At the r2SCAN meta-GGA level, Na2MgGeTe4 [I-4] shows a shear modulus G of 5 GPa and an E of 13 GPa.
According to r2SCAN meta-GGA, Na8Si7O18 [R-3m, no. 166] has a shear modulus G of 72 GPa and an E of 182 GPa.
According to r2SCAN+U, MnTi3V2(PO4)6 [R3, no. 146] has a shear modulus G of 61 GPa and an E of 158 GPa.
According to r2SCAN meta-GGA, Co2HfAl [Fm-3m] has a shear modulus G of 109 GPa and an E of 267 GPa.
According to GGA-PBEsol, TiGe [Pnma, no. 62] has a shear modulus G of 80.7 GPa and an E of 203 GPa.
According to r2SCAN+rVV10, arsenic [I213, no. 199] has a shear modulus G of 15 GPa and an E of 39 GPa. When As (R-3m) is measured, the Young's modulus is 75.8 GPa.
According to r2SCAN+U, Mg5VO6 [C2/m, no. 12] has a shear modulus G of 129 GPa and an E of 309 GPa.
At the r2SCAN meta-GGA level, Sc2TeS2 [Immm] shows a shear modulus G of 33 GPa and an E of 83 GPa.